compound, case, method, remark, result
interstitial H in amorphous In-Zn oxide (In:Zn = 1:3), 153-atom sample no. 4, HSE06 + transition-state theory with r2SCAN prefactors, "a learned potential made the glass; the activation energy is too high, to judge by measurements", "log10 of the diffusivity's Arrhenius prefactor in cm²/s (charge +1, 100 to 400 °C) -1.4"
an O vacancy in amorphous In-Ga oxide (In:Ga = 1:5), 180-atom sample no. 6, r2SCAN + transition-state theory, a learned potential made the glass; not checked against measurements; corrected for the glass's own relaxation, "log10 of the diffusivity's Arrhenius prefactor in cm²/s (charge +2, 100 to 400 °C) -0.6"
H interstitial in amorphous Ga-Zn-O (Ga:Zn = 2:1), "N = 168 atoms, sample 8", r2SCAN + transition-state theory, "a learned potential made the glass; the activation energy is too high, to judge by measurements", "log10 of the diffusivity's Arrhenius prefactor in cm²/s (charge +1, 100 to 400 °C) -1.4"
V_O in a-In-Ga-O (In:Ga = 3:1), "N = 180 atoms, sample 6", HSE06 + transition-state theory with r2SCAN prefactors, a learned potential made the glass; not checked against measurements; corrected for the glass's own relaxation, "log10 of the diffusivity's Arrhenius prefactor in cm²/s (charge +2, 100 to 400 °C) -1.1"
H interstitial in amorphous Ga-Zn-O (Ga:Zn = 5:1), "N = 174 atoms, sample 5", HSE06 (relaxed in HSE06) + transition-state theory with r2SCAN prefactors, "a learned potential made the glass; the activation energy is too high, to judge by measurements", "log10 of the diffusivity's Arrhenius prefactor in cm²/s (charge +1, 100 to 400 °C) -1.8"
"O-site vacancy in amorphous quaternary In–Ga–Zn–O, In:Ga:Zn = 3:1:1", "N = 168 atoms, sample 6", r2SCAN + transition-state theory, a learned potential made the glass; not checked against measurements, "log10 of the diffusivity's Arrhenius prefactor in cm²/s (charge +2, 100 to 400 °C) -1.2"
interstitial H in amorphous InGaZnO4, 168-atom sample no. 1, HISS + transition-state theory with r2SCAN prefactors, "a learned potential made the glass; the activation energy is too high, to judge by measurements", "log10 of the diffusivity's Arrhenius prefactor in cm²/s (charge +1, 100 to 400 °C) 0.1"